Calculated properties

formula  symmetry  method  density of states within about 0.2 eV of the Fermi level [states/eV per atom]
monoclinic IrNiCu3Al5  Cm  LAK  0.298